Computed values

We ran RPBE on rescaled r2SCAN geometries on one oxygen atom captured by a single vacancy in metallic rhodium (Rh) [Fm-3m] (vacancies in thermal equilibrium, O2 partial pressure of 1 bar, neglecting compound formation) (remark: not checked against measurements) and found that its log10 of the oxygen solubility (atoms per host atom) at 100 °C is -26.0, its log10 of the oxygen solubility (atoms per host atom) at 400 °C is -16.1 and its log10 of the oxygen solubility (atoms per host atom) at 800 °C is -11.4.
We ran transition-state theory on rev-vdW-DF2//r2SCAN+rVV10 on bis(ethylcyclopentadienyl)ruthenium adsorbed on a full inhibitor layer of butyltrihydroxysilane (bound by Si(nBu)(OH)3 → SiC4H11O3* + H*; 2.8 per nm²), less one molecule per cell, on methylated amorphous SiO2 (a model of SiOCH), with 2.8 Si-CH3 and 1.4 OH per nm² (1.45 nm² cell, gas at 10 Pa) (remark: not checked against measurements; one patch of a glass that a learned potential made; the slab may have a lower form; with estimated vibrations) and found that its log₁₀ of the equilibrium fractional surface coverage of the undissociated molecule at 250 °C, reactions excluded is -7.4.
We ran transition-state theory on rev-vdW-DF2//r2SCAN+rVV10 on the ligand transfer F* + BCl3 → Cl* + BFCl2, which hands Cl to a top Sn atom (originally bonded to 6 F) on (001) facet of SnF4 (1.65 nm² surface cell) (remark: r2SCAN+rVV10 missed its lab check on barriers) and found that its log10 of the gas-surface reaction rate per open site in s⁻¹ at 1 Torr and 150 °C, gas phase as the initial state is -4.2, its log10 of the gas-surface reaction rate per open site in s⁻¹ at 1 Torr and 250 °C, gas phase as the initial state is -3.3, its log10 of the gas-surface reaction rate per open site in s⁻¹ at 1 Torr and 350 °C, gas phase as the initial state is -2.6, its log10 k (k in s⁻¹) at 150 °C, starting from the adsorbed state is 4.9, its log10 k (k in s⁻¹) at 250 °C, starting from the adsorbed state is 6.1 and its log10 k (k in s⁻¹) at 350 °C, starting from the adsorbed state is 7.0.
We ran r²SCAN on one Cl atom replacing one O atom in a-InGaZnO4 cooled at a rate of 270 K ps⁻¹ (charge +1, as a chloride ion, with Cl bonded to Ga at 2.25 Å, Zn at 2.42 Å, Zn at 2.77 Å) (remark: a learned potential made the glass) and found that its highest harmonic vibrational frequency of the defect atoms (host fixed) is 293 cm^-1 and its net charge on that Cl (Bader partitioning) is -0.64 e.
We ran CCSD(T)//ωB97X-D3(BJ) on the gas-phase dissociative electron attachment e⁻ + SiH(OMe)3 → Si(OMe)3⁻ + H (remark: not checked against measurements) and found that its thermochemical reaction threshold ΔE(0 K) is 2.72 eV.
When Ca-doped wurtzite ZnO with Ca on 8.33% of cation sites ((0001) layer biaxially strained by +3%, one quasi-random Zn44Ca4O48 structure, one polar domain) is calculated with PBEsol (remark: not checked against measurements), the elastic constant C11 is 183 GPa, the elastic constant C12 is 105 GPa, the elastic constant C13 is 95 GPa, the elastic constant C33 is 136 GPa and the elastic constant C44 is 42 GPa.
We ran RPBE//rev-vdW-DF2 on the reaction SiClI* → SiI* + Cl* on Si-terminated ZrSi2(021) (axes c < a < b) (remark: the saddle is mainly another motion than the bond's breaking) and found that its E_a from the adsorbed reactant is 0.28 eV.
When gaseous MoCl(PMe3)2⁻ (triplet, anion of: chlorobis(trimethylphosphine)molybdenum) is calculated with ωB97X-D3(BJ), the lowest Hirshfeld spin population on one trimethylphosphine ligand is 0.01 and the highest Hirshfeld spin population on one trimethylphosphine ligand is 0.22.